Within r2SCAN meta-GGA, a Sc₂SbS(101) slab [#62] is found to have a surface energy of 0.9 J/m².